Task: estimate the DFT (r2SCAN) result for a Ga atom (bonded to 4 O; 3.92 Å from the defect) at an O vacancy (charge 0; the missing O was bonded to 1 In, 1 Ga and 1 Zn; nearest metals Zn at 1.6 Å, Ga at 1.8 Å, In at 2.5 Å, Zn at 2.6 Å and In at 3.1 Å) in low-density amorphous structure of InGaZnO4 at 5.24 grams per cubic centimetre (remark: such values missed their lab check; a learned potential made the glass).
Answer: quadrupole coupling C_Q of ⁷¹Ga -11.2 MHz and field-gradient asymmetry η 0.76